First-principles data

AgCoMo₂ in Pmm2, orthorhombic by RPA@r2SCAN (remark: doubtful: it includes the strain energy of another functional's geometry) → ΔEf 0.42 eV atom⁻¹